bare Rh(111) surface, reaction [C6H5N]H* + Ru(EtCp)2 → [C6H5N]Ru(EtCp)* + EtCpH (Ru(EtCp)2 = bis(ethylcyclopentadienyl)ruthenium) at a full inhibitor layer of aniline (bound by aniline → C6H6N* + ½ H2; 3.0 per nm²), simulation cell cross-section 0.99 nm² by r2SCAN+rVV10 (remark: not checked against measurements; r2SCAN+rVV10's magnetism here may be an artefact) -> ΔE$_{TS}$ (vs. separated reactants) 1.61 eV, adsorbed-product state energy with respect to the isolated reactants 1.41 eV, energy of the separated products relative to the separated reactants 2.08 eV
clean (100) surface of TiN, reaction [C2H5S]* + Ru(tmm)(CO)3 → [C2H5S]Ru(tmm)(CO)2* + CO (Ru(tmm)(CO)3 = tricarbonyl(trimethylenemethane)ruthenium) at a full inhibitor layer of diethyl sulfide (bound by Et2S → C2H5S* + C2H5*; 2.2 per nm²), supercell area 1.78 nm², p$_{gas}$ = 10 Pa by transition-state theory on r2SCAN+rVV10 (remark: not checked against measurements; a higher saddle may lie on the way; an unconfirmed saddle; other bonds change too; the separated products may be too high; with estimated vibrations) -> log10 of the net turnover frequency in s⁻¹ at 150 °C, neglecting competing reactions -12.7, log10 of the net turnover frequency in s⁻¹ at 250 °C, neglecting competing reactions -10.7, log10 of the net turnover frequency in s⁻¹ at 350 °C, neglecting competing reactions -9.4
W(110)-(2×1)-O (0.5 ML, threefold hollow sites), reaction Hf(NMe2)4 → Hf(NMe2)3* + NMe2* (Hf(NMe2)4 = tetrakis(dimethylamido)hafnium) at a full inhibitor layer of aniline (bound by aniline → C6H6N* + ½ H2; 3.5 per nm²), simulation cell cross-section 1.70 nm² by r2SCAN+rVV10 (remark: not checked against measurements; from a constrained structure, not a true saddle; the inhibitors move aside, over an unknown barrier) -> ΔE$_{TS}$ (vs. separated reactants) 1.56 eV, activation energy E$_{a}$ referenced to the adsorbed state 2.22 eV
hydroxylated monoclinic ZrO2(-111), with 4.5 bridging OH per nm², reaction [C2H5O]* + Ru(tmm)(CO)3 → [C2H5O]Ru(tmm)(CO)2* + CO (Ru(tmm)(CO)3 = tricarbonyl(trimethylenemethane)ruthenium) at a full inhibitor layer of ethanol (bound by EtOH + OH* → C2H5O* + H2O; 4.5 per nm²), 1.33 nm² cell, gas at 10 Pa by transition-state theory on HSE06-D3(BJ)//r2SCAN+rVV10 (remark: not checked against measurements; an unconfirmed saddle; with estimated vibrations) -> log10 of the net turnover frequency in s⁻¹ at 150 °C, neglecting competing reactions -21.7, log10 of the net turnover frequency in s⁻¹ at 250 °C, neglecting competing reactions -17.7, log10 of the net turnover frequency in s⁻¹ at 350 °C, neglecting competing reactions -15.0
bare Cu(111), reaction SiH3(NSi2H6) → SiH3* + NSi2H6* at a full inhibitor layer of aniline (bound by aniline → C6H6N* + ½ H2; 5.4 per nm²), less one molecule per cell,, 1.48 nm² cell by r2SCAN+rVV10 (remark: not checked against measurements; includes a rearrangement of the surface; other bonds change too; the inhibitors move aside, over an unknown barrier) -> adsorbed-product state energy with respect to the isolated reactants -0.17 eV
methyl-functionalized amorphous SiO$_{2}$ (model of SiOCH) with 2.8 Si-CH$_{3}$/nm² and 1.4 OH/nm², reaction O-[C3H9Si]* + SiH(NMe2)3 → O-SiH(NMe2)2* + [C3H9Si]NMe2 (SiH(NMe2)3 = tris(dimethylamino)silane) at a full inhibitor layer of (dimethylamino)trimethylsilane (bound by SiMe3(NMe2) + H* → SiC3H9* + C2H7N; 0.7 per nm²), simulation cell cross-section 1.45 nm² by rev-vdW-DF2//r2SCAN+rVV10 (remark: not checked against measurements; from a constrained structure, not a true saddle; one patch of a glass that a learned potential made; the slab may have a lower form) -> ΔE$_{TS}$ (vs. separated reactants) 1.23 eV, activation energy E$_{a}$ referenced to the adsorbed state 1.93 eV
a-HfO$_{2}$ with an OH site density of 6.7 sites/nm², reaction [C4H9S]* + HfCpCl3 → Cl* + [C4H9S]Hf(C5H5)Cl2 (HfCpCl3 = trichloro(cyclopentadienyl)hafnium) at a full inhibitor layer of butanethiol (bound by BuSH + OH* → C4H9S* + H2O; 3.3 per nm²), less one molecule per cell,, simulation cell cross-section 1.19 nm² by ωB97M-V//r2SCAN+rVV10 (remark: not checked against measurements; an unconfirmed saddle; one patch of a glass that a learned potential made) -> ΔE$_{TS}$ (vs. separated reactants) -0.44 eV, activation energy E$_{a}$ referenced to the adsorbed state 1.22 eV
bare Mo(110) surface, MoF6 adsorbed on a full inhibitor layer of ethanol (bound by EtOH → C2H5O* + ½ H2; 5.9 per nm²), less one molecule per cell,, simulation cell cross-section 1.54 nm² by transition-state theory on rev-vdW-DF2//r2SCAN+rVV10 (remark: not checked against measurements; the inhibitors move aside, over an unknown barrier; the reference layer relaxed to a lower form; with estimated vibrations) -> Arrhenius parameter E$_{a}$ of molecular desorption at 400 °C 2.88 eV, log10 of the rate coefficient for molecular desorption in s⁻¹ at 250 °C -11.6, log10 of the rate coefficient for molecular desorption in s⁻¹ at 400 °C -5.4, log10 of the rate coefficient for molecular desorption in s⁻¹ at 550 °C -1.4
bare Ru(0001), H2O adsorbed on a full inhibitor layer of 2,2,6,6-tetramethyl-3,5-heptanedione (enol) (bound by Hthd → C11H19O2* + ½ H2; 1.9 per nm²), 1.57 nm² cell, gas at 10 Pa by transition-state theory on optB88-vdW//r2SCAN+rVV10 (remark: r2SCAN+rVV10 missed its lab check on layers' densities and losses; the reference surface relaxed to a lower form) -> log10 of the fractional coverage of physisorbed or chemisorbed intact molecules in equilibrium with the gas at 250 °C, not counting reactions -1.4
amorphous Al2O3 with 7.2 OH per nm², reaction O-H* + MoO2(acac)2 → O-MoO2(acac)* + Hacac (MoO2(acac)2 = bis(acetylacetonato)dioxomolybdenum) at a full inhibitor layer of (dimethylamino)trimethylsilane (bound by SiMe3(NMe2) + H* → SiC3H9* + C2H7N; 2.7 per nm²), 1.11 nm² cell by ωB97M-V//r2SCAN+rVV10 (remark: not checked against measurements; one patch of a glass that a learned potential made; the slab has a lower form) -> adsorbed-product state energy with respect to the isolated reactants -0.71 eV, energy of the separated products relative to the separated reactants -0.11 eV
Si(100)-(2×1), with one NH2 and one H on each dimer, and every NH2 on the same side of the row, reaction Ru(tmm)(CO)3 → Ru(tmm)(CO)2* + CO (Ru(tmm)(CO)3 = tricarbonyl(trimethylenemethane)ruthenium) at a full inhibitor layer of butanethiol (bound by BuSH + NH2* → C4H9S* + NH3; 3.4 per nm²), less one molecule per cell,, 1.18 nm² cell by HSE06-D3(BJ)//r2SCAN+rVV10 (remark: not checked against measurements; an unconfirmed saddle) -> ΔE$_{TS}$ (vs. separated reactants) 1.32 eV, activation energy E$_{a}$ referenced to the adsorbed state 1.92 eV, ΔE$_{TS}$ = E$_{TS}$(with inhibitor) − E$_{TS}$(without inhibitor), best site on each surface 0.12 eV
wurtzite CoO(0001) with 5.7 bridging OH per nm² (a model of cobalt's native oxide), carrying the product of Mo(CO)6 → Mo(CO)5* + CO, reaction Mo(CO)5* + H2 → Mo(CO)4(H2)* + CO, supercell area 1.40 nm², p$_{gas}$ = 10 Pa by transition-state theory on rev-vdW-DF2//r2SCAN+rVV10 (remark: not checked against measurements; a lower path may exist; the ligand could probably leave far faster unaided; this method nearly closes the oxide's gap) -> Arrhenius activation energy of the reaction from the adsorbed state at 250 °C 0.49 eV, log10[k(250 °C)/s⁻¹] for the adsorbed precursor state reacting 8.0, log10 of the back-reaction rate constant in s⁻¹ at 250 °C 12.5, base-10 logarithm of the reactive sticking coefficient, 250 °C -9.6
dimerized (100) face of Si$_{0.5}$Ge$_{0.5}$ (2×1 reconstruction, every dimer atom singly H-terminated), reaction Ge-H* + HfCp(NMe2)3 → Ge-Hf(C5H5)(NMe2)2* + HNMe2 (HfCp(NMe2)3 = (cyclopentadienyl)tris(dimethylamido)hafnium), simulation cell cross-section 1.22 nm² by ωB97M-V//r2SCAN+rVV10 (remark: r2SCAN+rVV10 missed its lab check on barriers; one random arrangement of the alloy) -> activation energy E$_{a}$ referenced to the adsorbed state 0.48 eV, ΔE$_{TS}$ (vs. separated reactants) -0.33 eV
amorphous Si$_{3}$N$_{4}$ film surface with NH$_{2}$ and NH site densities of 4.3 and 4.3 nm⁻², respectively, reaction Ru(acac)2(CO)2 → RuC12H14O6* (in which the surface's Si-N bond parts; Ru(acac)2(CO)2 = bis(acetylacetonato)dicarbonylruthenium), simulation cell cross-section 2.33 nm² by ωB97M-V//r2SCAN+rVV10 (remark: r2SCAN+rVV10 missed its lab check on barriers; its edge-sharing tetrahedra may be unusually reactive; one patch of a glass that a learned potential made; the slab has a lower form) -> activation energy E$_{a}$ referenced to the adsorbed state 1.38 eV, ΔE$_{TS}$ (vs. separated reactants) 0.20 eV
OH-terminated a-WO$_{3}$ (4.1 OH/nm²) as a model for tungsten native oxide, reaction O-[C6H11]* + HfCl4 → O-HfCl3* + [C6H11]Cl at a full inhibitor layer of 3-hexyne (bound by hexyne + H* → C6H11*; 2.7 per nm²), less one molecule per cell,, simulation cell cross-section 1.46 nm² by optB88-vdW//r2SCAN+rVV10 (remark: not checked against measurements; one patch of a glass that a learned potential made; other bonds change too) -> adsorbed-product state energy with respect to the isolated reactants -0.97 eV, energy of the separated products relative to the separated reactants -0.17 eV